{"compound": "monoclinic ZrO2", "space_group": "P21/c, #14", "system": "Ba atom occupying a Zr lattice site, spin magnetic moments of 1 and 0 μB in charge states +1 and 0, respectively", "method": "DD-r2SCAN", "remark": "the same atoms are lower as another defect", "(1+/0) charge transition level above the VBM [eV]": 1.14, "(1+/0) charge transition level below the CBM [eV]": 4.87}
{"compound": "w-AlN", "system": "Al-on-N antisite defect, spin magnetic moments of 2 and 1 μB in charge states 0 and -1, respectively", "method": "HSE06 hybrid DFT", "(0/1−) charge transition level above the VBM [eV]": 4.01, "(0/1−) charge transition level below the CBM [eV]": 1.58}
{"compound": "ScAl7N8", "space_group": "Cm", "system": "interstitial Cl, an ordered alloy", "method": "G0W0 from r2SCAN + r2SCAN relaxation energies", "remark": "a lower state may be missing; not converged with the cell's size; the host's gap may be too narrow; the guest may have taken a host atom's site; not checked against measurements", "(2+/1+) charge transition level above the VBM [eV]": 0.76}
{"compound": "zircon-type HfSiO4", "system": "Ge atom occupying a Hf lattice site, spin magnetic moments of 0 and 1 μB in charge states 0 and -1, respectively", "method": "HISS", "remark": "one charge is never the lowest (negative U); this method missed its lab check", "(0/1−) charge transition level above the VBM [eV]": 4.75, "(0/1−) charge transition level below the CBM [eV]": 3.46}
{"compound": "ordered Ga0.75Al0.25P", "space_group": "P-43m, #215", "system": "Fe atom occupying an Al lattice site, alloy with ordered site occupancies", "method": "DD-RSH-CAM", "remark": "less sure for a partly filled d or f shell; this method missed its lab check", "(0/1−) charge transition level above the VBM [eV]": 0.96, "(0/1−) charge transition level below the CBM [eV]": 1.41}
{"compound": "alpha-Al2O3", "system": "C atom occupying an O lattice site paired with a H interstitial, spin magnetic moments of 0 and 1 μB in charge states +3 and +2, respectively, metastable in charge state +2", "method": "DD-r2SCAN", "remark": "it has rearranged away from the named sites; one charge is never the lowest (negative U)", "(3+/2+) charge transition level above the VBM [eV]": 3.73, "(3+/2+) charge transition level below the CBM [eV]": 6.41}
{"compound": "an adatom of In on free-standing monolayer 1T-ZrS2", "method": "HSE06 hybrid DFT", "remark": "depends on the cell's size; such values missed their lab check", "(0/1−) charge transition level above the VBM [eV]": 2.15, "(0/1−) charge transition level below the CBM [eV]": -0.10, "position of the 0/-1 defect transition level relative to E_vac [eV]": -4.96}
{"compound": "ordered Hf0.5Zr0.5O2", "space_group": "P-1, #2", "system": "Ce atom occupying a Zr lattice site, alloy with ordered site occupancies", "method": "DD-RSH-CAM", "remark": "less sure for a partly filled d or f shell; not checked against measurements", "(0/1−) charge transition level above the VBM [eV]": 4.40, "(0/1−) charge transition level below the CBM [eV]": 2.13}